| Compound | Space group | Case | Method | Mean nearest-neighbor separation [Å] | Distance between the top and bottom atomic planes of the slab [Å] | Minimum interatomic distance [Å] |
|---|---|---|---|---|---|---|
| K2SnBr4(110) surface | C2/m, #12 | 8.1 Å thin film | hybrid DFT (HSE06) | 2.917 | 7.237 | 2.719 |
| Ca8Rh(111) surface | Fm-3m, #225 | 6.4 Å thin film | DFT (r2SCAN) | 2.969 | 3.058 | 2.731 |